We ran HSE06 hybrid DFT on a neutral native zinc interstitial in trigonal ordered ZnSe0.25Te0.75 (space group P3m1) (relative to the pure elements, supercell of 32 atoms) (remark: doubtful: it includes the strain energy of another functional's geometry) and found that its defect formation energy is 2.2 eV.

When the hexagonal TiCu2 (10-10) surface (space group P6/mmm) (d_slab = 7.3 Å) is calculated with DFT (PBEsol), the work function is 4.9 eV.

We ran HSE06 hybrid DFT on substitutional tungsten on the molybdenum site (site 1 of 2) in monoclinic calcium molybdenum oxide (CaMoO4) (space group C2/m) (x_W = 12.5%) and found that its lattice constant a is 10.99 Å, its lattice constant b is 10.12 Å, its lattice constant c is 7.474 Å, its mean distance from the doped site to its 4 nearest neighbours is 1.774 Å and its change in volume per atom is 0.091 %.

We ran TASK on Sb substituting for Si (site 2 of 2) in MgBeSi2P4 (space group I-4) (1 in 10) and found that its net spin moment of the cell is 0.989 μB and its largest spin moment on one atom is 0.102 μB.